First-principles data

r2SCAN gives Al2 Ir3 Pr1 [No. 191] (remark: 4f moments left out) a magnetic moment of 0.00 Bohr magnetons per atom.
r2SCAN with the coupling to phonons gives Dy1 Rh1 Si1 [No. 62] a linear specific heat coefficient γel (r2SCAN, incl. any SOC correction) of 4.29 mJ/(mol K²).
r2SCAN gives orthorhombic BaCl2 (001) a γ_surf of 0.31 J/m^2.
r2SCAN predicts that Al1 O8 Rb1 Ti3 [No. 8] has an E_form of -3.19 eV/atom.
r2SCAN+rVV10 predicts that Bi2 Pb2 Se1 Te4 [No. 164] has a phonon mean-free-path at a normalised accumulated thermal conductivity of 0.5 at 300 K (Peierls–Boltzmann equation, r²SCAN) of 18.4 nm, a Tr(κL)/3 of the isotopically pure material at 300 K (BTE, r2SCAN functional) of 0.97 W m-1 K-1, a four-phonon scattering fraction for heat-carrying modes at 300 K from the Boltzmann transport equation with r2SCAN of 10.0 % and a r2SCAN Boltzmann-transport lattice thermal conductivity κl along the best-conducting direction at 300 K of 1.17 W m-1 K-1.
TASK predicts that Be1 N4 Si2 Zn1 [No. 7] has a calculated direct–fundamental bandgap difference (TASK) of 0.06 eV.
PBEsol gives La3Bi2Se [P-3m1] a cell volume per atom of 32.5 Å^3/atom.
r2SCAN gives MnFe3 [Pm-3m] a modulus of elasticity in shear of 86 GPa and a Young's modulus of 219 GPa.